First-principles data

| Crystal | Symmetry | Functional | Theoretical density [g/cm^3] | Decomposition energy ΔEd (compound minus competing phases) [meV atom⁻¹] | Atomisation energy per atom [eV/atom] | Electronic density of states at the Fermi level N(EF) [per eV per atom] |
|---|---|---|---|---|---|---|
| Cs2Au5In8 | P-3m1 | r²SCAN | 8.18 | 34 | 2.81 | 0.34 |